First-principles data

formula & system & method & remark & result \\
\hline
reaction MoCp(CO)2(NO)* → MoCp(CO)2* + NO* on Mo(110) precovered with 4.6 H per nm² & surface cell area 1.75 nm² & r2SCAN+rVV10//rev-vdW-DF2 & the same calculation in rev-vdW-DF2 missed its lab check on clean surfaces' barriers; only an estimate, as no saddle converged & activation barrier from the adsorbed reactant 0.64 eV; energy of the transition state relative to the gas-phase reactant -6.09 eV; energy of the transition state less that on the clean surface, both relative to the gas 0.17 eV \\
reaction Al(CH3)(Cp)* → Al(Cp)* + CH3* on Al/Ir-terminated IrAl(110) & - & RPBE//rev-vdW-DF2 & - & activation barrier from the adsorbed reactant 1.64 eV \\
decomposition AlH(CH$_3$)F* → Al(CH$_3$)F* + H* over Al-terminated γ-TiAl(110) & - & optB88-vdW//rev-vdW-DF2 & the same calculation in rev-vdW-DF2 missed its lab check & activation barrier from the adsorbed reactant 0.02 eV; energy of the transition state relative to the gas-phase reactant -1.79 eV \\
surface step Zn(C$_2$H$_5$)(acac)* → Zn(C$_2$H$_5$)* + acac* on the Ru(0001) surface & acac: acetylacetonate & r2SCAN+rVV10//rev-vdW-DF2 & the same calculation in rev-vdW-DF2 missed its lab check & activation barrier from the adsorbed reactant 0.21 eV; energy of the transition state relative to the gas-phase reactant -3.03 eV \\
loss of one F atom from adsorbed WF$_2$ to the W(110) surface, leaving WF* and F* & - & r2SCAN+rVV10//rev-vdW-DF2 & the same calculation in rev-vdW-DF2 missed its lab check & activation barrier from the adsorbed reactant 0.79 eV \\
the reaction B2* → 2 B* on Si-terminated IrSi(011) (axes b < a < c) & - & RPBE//rev-vdW-DF2 & - & activation barrier from the adsorbed reactant 1.38 eV \\
*RuH(PF$_3$) → *RuH + *PF$_3$ on the Al-terminated (100) facet of RuAl & - & optB88-vdW//rev-vdW-DF2 & the same calculation in rev-vdW-DF2 missed its lab check & activation barrier from the adsorbed reactant 1.70 eV \\
SiH$_2$CH$_3$* → CH$_3$* + SiH$_2$* on Si-terminated C54-TiSi$_2$(111) & - & r2SCAN+rVV10//rev-vdW-DF2 & the same calculation in rev-vdW-DF2 missed its lab check & activation barrier from the adsorbed reactant 0.92 eV \\
release of N,N'-dimethylacetamidinate from adsorbed Al(Me-amd)(CH$_3$) as Me-amd*, leaving Al(CH$_3$)*, on Al/Co-terminated CoAl(110) & Me-amd: N,N'-dimethylacetamidinate & optB88-vdW//rev-vdW-DF2 & the same calculation in rev-vdW-DF2 missed its lab check & activation barrier from the adsorbed reactant 0.21 eV \\
splitting of surface-bound Mo(NH$_2$)(OH) into surface-bound MoO(NH$_2$) and one hydrogen adatom on the (001) face of beta-Mo$_2$N terminated by molybdenum and nitrogen & - & rev-vdW-DF2 & this method missed its lab check; the program warned about an electronic state & activation barrier from the adsorbed reactant 0.77 eV \\
elementary step SiBrCl* + * → SiCl* + Br* on Mo$_3$Si(110) with Si termination & - & rev-vdW-DF2 & this method missed its lab check & activation barrier from the adsorbed reactant 0.27 eV \\
the reaction CH3CCH2N(CH3)CH3* → CH3CCHN(CH3)CH3* + H* on Al/Ni-terminated NiAl(110) & - & r2SCAN+rVV10//rev-vdW-DF2 & the same calculation in rev-vdW-DF2 missed its lab check & activation barrier from the adsorbed reactant 0.42 eV \\
elementary step AlHF* + * → AlF* + H* on Al$_3$Ta(110) with Al termination & - & r2SCAN+rVV10//rev-vdW-DF2 & the same calculation in rev-vdW-DF2 missed its lab check; the saddle has no imaginary mode on a rigid slab; the top lies below the separated reactants or products & activation barrier from the adsorbed reactant 0.60 eV \\
reaction AlH2(acac)* → AlH(acac)* + H* on Al-terminated θ-CuAl2(001) & acac: acetylacetonate & optB88-vdW//rev-vdW-DF2 & the same calculation in rev-vdW-DF2 missed its lab check; the surface itself rearranges & activation barrier from the adsorbed reactant 0.85 eV \\
the reaction Al(Cp)* → Al* + (Cp)* on Al-terminated Al3Ti(110) & - & r2SCAN+rVV10//rev-vdW-DF2 & the same calculation in rev-vdW-DF2 missed its lab check & activation barrier from the adsorbed reactant 0.98 eV; energy of the transition state relative to the gas-phase reactant -1.34 eV \\
reaction Sc(CH3CH(CH2)CH3)Cl2* → Sc(CH3C(CH2)CH3)Cl2* + H* on Al/Sc-terminated Al3Sc(111) & - & rev-vdW-DF2 & this method missed its lab check; the barrier may be too low, as DFT didn't follow the whole path & activation barrier from the adsorbed reactant 0.52 eV \\
reaction Ir(cyclo[CCH2CH2CHCHCH2CH2CH])(MeCp)* → Ir(MeCp)* + cyclo[CCH2CH2CHCHCH2CH2CH]* on Ir(111) precovered with 5.0 O per nm² & surface cell area 1.61 nm² & r2SCAN+rVV10//rev-vdW-DF2 & the same calculation in rev-vdW-DF2 missed its lab check on clean surfaces' barriers; only an estimate, as no saddle converged & activation barrier from the adsorbed reactant 2.10 eV; reverse activation barrier from the separately adsorbed products 2.35 eV \\
reaction Ta(N(CH3)2)3N* → Ta(N(CH3)2)3* + N* on N-terminated ε-TaN(10-11) & - & r2SCAN+rVV10//rev-vdW-DF2 & the same calculation in rev-vdW-DF2 missed its lab check; a lower path, on which other bonds change too, may exist & activation barrier from the adsorbed reactant 2.27 eV \\
surface reaction CH$_3$CH_ads → CH$_3$_ads + CH_ads over Rh(211) & - & RPBE//rev-vdW-DF2 & - & activation barrier from the adsorbed reactant 1.12 eV \\
the reaction Ti(NH2)(HI)I* → Ti(NH2)I* + HI* on N/Ti-terminated TiN(100) & - & optB88-vdW//rev-vdW-DF2 & the same calculation in rev-vdW-DF2 missed its lab check; the top lies below the separated reactants or products & activation barrier from the adsorbed reactant 0.11 eV \\
elementary step SiClF$_3$* + * → SiClF$_2$* + F* on NiSi$_2$(111) with Si termination & - & RPBE//rev-vdW-DF2 & the reactant is unbound in this method, so this means little & activation barrier from the adsorbed reactant 1.25 eV \\
dissociation of adsorbed SiCl$_2$N(C(CH$_3$)(NCH(CH$_3$)$_2$))(CH(CH$_3$)$_2$) into adsorbed iPr-amd and adsorbed SiCl$_2$ on Ni/Si-terminated NiSi(111) & iPr-amd: N,N'-diisopropylacetamidinate & r2SCAN+rVV10//rev-vdW-DF2 & the same calculation in rev-vdW-DF2 missed its lab check & activation barrier from the adsorbed reactant 1.00 eV \\
reaction Mo(CO)* → Mo* + CO* on Si-terminated hexagonal MoSi2(10-11) & - & r2SCAN+rVV10//rev-vdW-DF2 & the same calculation in rev-vdW-DF2 missed its lab check; an earlier saddle may be higher & activation barrier from the adsorbed reactant 1.30 eV \\
dissociation of adsorbed Al(N(CH$_3$)$_2$)3 into adsorbed Al(N(CH$_3$)$_2$)2 and N(CH$_3$)$_2$ on Al/Rh-terminated RhAl(110) & - & rev-vdW-DF2 & this method missed its lab check & activation barrier from the adsorbed reactant 0.59 eV; energy of the transition state relative to the gas-phase reactant -2.10 eV \\